DFT results

Calculations on a silicon vacancy in β-Si3N4 in P63/m, no. 176 (charge -3, spin 1/2, about Cs symmetry, nucleus: N with 2 Si at 1.62 Å, 3.04 Å from the atom with the most spin, mean of 2 alike) with PBEsol on HSE06 geometries yield an a_iso(¹⁴N) of 5.82 MHz, a nitrogen-14 anisotropic hyperfine parameter (A∥ − a)/2 of 2.06 MHz, a ¹⁴N quadrupole coupling constant e²qQ/h of 0.75 MHz and a site spin magnetisation (Voronoi-cell integration) of 0.043 electrons.